Simulation summary

PET-OMAD-S (machine-learned potential) predicts that Ca₂LaRh (#63) has a polycrystalline shear modulus in the Voigt-Reuss-Hill approximation of 17.06 GPa, a modulus of elasticity (Hill average) of 42.93 GPa, an isotropic Poisson ratio (VRH) of 0.258, a longitudinal wave velocity of the polycrystalline aggregate of 3.450 km s⁻¹, a transverse elastic wave velocity in the polycrystal of 1.969 km s⁻¹ and a Debye temperature Θ_D from the average sound velocity of 208.8 K.

PET-OMat-S (machine-learned potential) gives YV₂Al₄ (#139) a polycrystalline shear modulus in the Voigt-Reuss-Hill approximation of 67.83 GPa, a modulus of elasticity (Hill average) of 166.9 GPa, an elastic stiffness coefficient c11 of 184.9 GPa, an elastic stiffness coefficient c12 of 71.84 GPa, an elastic stiffness coefficient c13 of 66.09 GPa and an elastic stiffness coefficient c33 of 154.2 GPa.

MACE-MPA-0 (machine-learned potential) gives Co₁₀Ni₅Pt (#71) a polycrystalline shear modulus in the Voigt-Reuss-Hill approximation of 112.8 GPa, a modulus of elasticity (Hill average) of 289.2 GPa, a highest phonon frequency at q = 0 for the cell used in the calculation of 246.0 cm^-1, an excess enthalpy over a mechanical mixture of Cmmm Co₅Pt₃ and Cmmm Co₅Ni₃ of 5.477 meV/atom, an isotropic Poisson ratio (VRH) of 0.282 and a longitudinal wave velocity of the polycrystalline aggregate of 6.127 km s⁻¹.

PET-MAD-S 1.6 (machine-learned potential) predicts that Cd4Sn3GeAs8 (C2) has a polycrystalline shear modulus in the Voigt-Reuss-Hill approximation of 23.82 GPa, a modulus of elasticity (Hill average) of 62.49 GPa, a highest phonon frequency at q = 0 for the cell used in the calculation of 239.2 cm^-1, an excess enthalpy over a mechanical mixture of I-42d CdSnAs₂ and I-42d CdGeAs₂ of 5.209 meV/atom, an isotropic Poisson ratio (VRH) of 0.312 and a longitudinal wave velocity of the polycrystalline aggregate of 3.958 km s⁻¹.

PET-MAD-S 1.6 (machine-learned potential) gives IrWO5 (Amm2) a polycrystalline shear modulus in the Voigt-Reuss-Hill approximation of 87.83 GPa, a modulus of elasticity (Hill average) of 231.1 GPa and an isotropic Poisson ratio (VRH) of 0.316.

PET-MAD-S 1.6 (machine-learned potential) gives LaPt₄Zn₂Al (#166) a polycrystalline shear modulus in the Voigt-Reuss-Hill approximation of 47.03 GPa, a modulus of elasticity (Hill average) of 125.4 GPa, an elastic stiffness coefficient c11 of 222.4 GPa, an elastic stiffness coefficient c12 of 118.5 GPa, an elastic stiffness coefficient c13 of 79.35 GPa and an elastic stiffness coefficient c33 of 160.5 GPa.

PET-OMat-S (machine-learned potential) predicts that Ba₂IrZn₆ (#164) (remark: doubtful: it relaxed to a cell whose proportions differ from the given one's by over 8%) has a polycrystalline shear modulus in the Voigt-Reuss-Hill approximation of 14.82 GPa, a modulus of elasticity (Hill average) of 38.55 GPa, an elastic stiffness coefficient c11 of 45.38 GPa, an elastic stiffness coefficient c12 of 25.08 GPa, an elastic stiffness coefficient c13 of 19.02 GPa and an elastic stiffness coefficient c33 of 78.11 GPa.

PET-MAD-S 1.6 (machine-learned potential) predicts that Nb₃C₂ (#127) has a polycrystalline shear modulus in the Voigt-Reuss-Hill approximation of 88.56 GPa, a modulus of elasticity (Hill average) of 235.3 GPa, an elastic stiffness coefficient c11 of 343.7 GPa, an elastic stiffness coefficient c12 of 239.3 GPa, an elastic stiffness coefficient c13 of 142.3 GPa and an elastic stiffness coefficient c33 of 338.1 GPa.

PET-OMat-S (machine-learned potential) predicts that GaAl₃P₂As₂ (#38) has a polycrystalline shear modulus in the Voigt-Reuss-Hill approximation of 42.96 GPa, a modulus of elasticity (Hill average) of 107.5 GPa, an isotropic Poisson ratio (VRH) of 0.252, an empirical-model Hv of 6.487 GPa, a longitudinal wave velocity of the polycrystalline aggregate of 6.177 km s⁻¹ and a transverse elastic wave velocity in the polycrystal of 3.559 km s⁻¹.

PET-OMat-S (machine-learned potential) predicts that SrCo₄RhP₂ (#71) has a polycrystalline shear modulus in the Voigt-Reuss-Hill approximation of 68.65 GPa, a modulus of elasticity (Hill average) of 174.3 GPa, a highest phonon frequency at q = 0 for the cell used in the calculation of 382.3 cm^-1, an excess enthalpy over a mechanical mixture of Immm SrRh₅P₂ and Immm SrCo₅P₂ of -1.724 meV/atom, an isotropic Poisson ratio (VRH) of 0.269 and a longitudinal wave velocity of the polycrystalline aggregate of 5.490 km s⁻¹.

PET-OMAD-S (machine-learned potential) predicts that La₂Ir₂Ga₃ (#12) has a polycrystalline shear modulus in the Voigt-Reuss-Hill approximation of 31.94 GPa, a modulus of elasticity (Hill average) of 86.85 GPa, a highest phonon frequency at q = 0 for the cell used in the calculation of 235.4 cm^-1, an isotropic Poisson ratio (VRH) of 0.359, a longitudinal wave velocity of the polycrystalline aggregate of 3.762 km s⁻¹ and a transverse elastic wave velocity in the polycrystal of 1.762 km s⁻¹.

vdW-DF-cx predicts that Cu₂SnCl₆ (#148) has a polycrystalline shear modulus in the Voigt-Reuss-Hill approximation of 11.93 GPa, a modulus of elasticity (Hill average) of 30.42 GPa, an elastic stiffness coefficient c11 of 55.77 GPa, an elastic stiffness coefficient c12 of 23.71 GPa and an elastic stiffness coefficient c13 of 8.89 GPa.